First-principles data

[GGA-PBEsol] Cl atom replacing Mo at the coincident-lattice interface between tetragonal MoSi2(110) and the (001) face of TiN, 1.06 nm² of interface per solute atom, surface cell ratio 6:12, relative rotation 1.7°, residual TiN strain 2.7% / -3.8% (remark: not checked against measurements; an idealized interface, with no sites tried inside the TiN; the solute relaxes over 1 Å off that site): minimum segregation energy over all sites, relative to a substitutional site in bulk MoSi2 (negative if bound) = -4.22 eV